First-principles data

Compound	Space group	Theory	Result
SnPt2Tm	No. 194	DFT (r2SCAN)	plasma frequency along the a axis 5.5 eV; plasma frequency ωp along c 3.2 eV
SnPtBa	No. 198	PBEsol + SOC	unscreened plasma frequency 2.1 eV; rms Fermi velocity √⟨v_F²⟩ 0.48 ×10⁶ m/s; Allen–Dynes logarithmically averaged phonon energy 7.7 meV; λ-weighted rms phonon frequency √⟨ω²⟩ 10 meV; product λ⟨ω²⟩ of electron-phonon coupling strength and mean-square phonon energy 19 meV²; phonon energy at which the cumulative electron-phonon coupling λ(ω) reaches half its total 8.1 meV
TaTiB2	No. 38	PBEsol + SOC	unscreened plasma frequency 4.8 eV; rms Fermi velocity √⟨v_F²⟩ 0.49 ×10⁶ m/s; Allen–Dynes logarithmically averaged phonon energy 37 meV; λ-weighted rms phonon frequency √⟨ω²⟩ 49 meV; product λ⟨ω²⟩ of electron-phonon coupling strength and mean-square phonon energy 680 meV²; phonon energy at which the cumulative electron-phonon coupling λ(ω) reaches half its total 36 meV
Al6AuSr	No. 123	PBEsol + SOC	unscreened plasma frequency 4.2 eV; rms Fermi velocity √⟨v_F²⟩ 0.76 ×10⁶ m/s; spin-summed density of states at the Fermi energy 0.23 per eV per atom; electron-phonon coupling strength 0.25; transport e-ph coupling strength (λtr) 0.25; phonon energy ħω where cumulative λtr(ω) reaches λtr/2 21 meV
Ga2NiMg	No. 63	DFT (r2SCAN)	plasma frequency along the a axis 6.5 eV; plasma frequency along the b axis 4.6 eV; plasma frequency ωp along c 6.7 eV
Rh5La2B4	No. 69	DFT (r2SCAN)	plasma frequency along the a axis 2.2 eV; plasma frequency along the b axis 3.7 eV; plasma frequency ωp along c 1.9 eV
BiBa3O	No. 221	DFT (r2SCAN)	unscreened plasma frequency 3.4 eV; rms Fermi velocity √⟨v_F²⟩ 0.50 ×10⁶ m/s; spin-summed density of states at the Fermi energy 0.57 per eV per atom; electron-phonon coupling strength 0.40; transport e-ph coupling strength (λtr) 0.42; phonon energy ħω where cumulative λtr(ω) reaches λtr/2 8.5 meV
GaIr2Fe4Si	No. 115	DFT (PBEsol)	Drude plasma energy ħω_p in the majority-spin channel 3.3 eV; majority-spin DOS at EF 0.17 per eV per atom; λep for majority-spin carriers 0.15; λtr (majority spin) 0.16; ωp for minority-spin electrons 1.7 eV; N(EF) for minority spin 0.31 per eV per atom
SnAu	No. 62	DFT (r2SCAN)	unscreened plasma frequency 7.8 eV; rms Fermi velocity √⟨v_F²⟩ 1.12 ×10⁶ m/s; Allen–Dynes logarithmically averaged phonon energy 7.1 meV; λ-weighted rms phonon frequency √⟨ω²⟩ 9.0 meV; product λ⟨ω²⟩ of electron-phonon coupling strength and mean-square phonon energy 62 meV²; phonon energy at which the cumulative electron-phonon coupling λ(ω) reaches half its total 6.8 meV
Y6In3O2	I4/mmm	DFT (r2SCAN)	unscreened plasma frequency 1.9 eV; rms Fermi velocity √⟨v_F²⟩ 0.29 ×10⁶ m/s; spin-summed density of states at the Fermi energy 0.41 per eV per atom; electron-phonon coupling strength 0.21; transport e-ph coupling strength (λtr) 0.24; phonon energy ħω where cumulative λtr(ω) reaches λtr/2 13 meV
hexagonal TaB2	-	DFT (r2SCAN)	unscreened plasma frequency 9.3 eV; rms Fermi velocity √⟨v_F²⟩ 0.99 ×10⁶ m/s; spin-summed density of states at the Fermi energy 0.31 per eV per atom; electron-phonon coupling strength 1.12; transport e-ph coupling strength (λtr) 1.06; phonon energy ħω where cumulative λtr(ω) reaches λtr/2 16 meV
SnAuY	No. 186	DFT (r2SCAN)	unscreened plasma frequency 1.5 eV; rms Fermi velocity √⟨v_F²⟩ 0.41 ×10⁶ m/s; spin-summed density of states at the Fermi energy 0.13 per eV per atom; electron-phonon coupling strength 0.11; transport e-ph coupling strength (λtr) 0.13; phonon energy ħω where cumulative λtr(ω) reaches λtr/2 9.3 meV